Calculated properties

| Compound | Space group | Functional | Modulus of rigidity (G) [GPa] | Young modulus [GPa] |
|---|---|---|---|---|
| CaCu4Si4Y | #123 | PBEsol | 70 | 175 |
| CeAgSn | P63mc | r2SCAN | 40 | 101 |
| LiO6TaTe | #113 | r²SCAN+rVV10 | 65 | 162 |
| O3SbZn | #146 | r²SCAN+rVV10 | 40 | 108 |